Sn6S5Se (P-3m1) | LDA | formation enthalpy -0.5 eV/atom
IrCu₆Al (R3̄m) | LDA | formation enthalpy 0.0 eV/atom
Ta₂Mo₃Co₃ (Amm2) | WC (remark: doubtful: it includes the strain energy of another functional's geometry) | formation enthalpy 0.2 eV/atom
NaCa₂Co₃O₆ (Fmmm) | PBE+U | formation enthalpy -1.9 eV/atom
Li₂WO₃ (C2/c) | GGA-PBE | formation enthalpy -2.0 eV/atom
Sc2O2Se (I4/mmm) | LDA | formation enthalpy -3.2 eV/atom
ZrTaSi₄ (C2/m) | SevenNet-0 (machine-learned potential) | formation enthalpy -0.5 eV/atom
TiW2NbO8 (P2/m) | GGA-PBEsol | formation enthalpy -2.4 eV/atom
CuCo₂Ni (Pmm2) | PET-OMat-S (machine-learned potential) | formation enthalpy 0.1 eV/atom
BaSrTi2O6 (Amm2) | SevenNet-0 (machine-learned potential) | formation enthalpy -3.2 eV/atom
Li₁₄MnCoO₉ (P3) | PBE+U | formation enthalpy -2.0 eV/atom
PtGeSi (I4̄m2) | MACE-MPA-0 (machine-learned potential) | formation enthalpy -0.1 eV/atom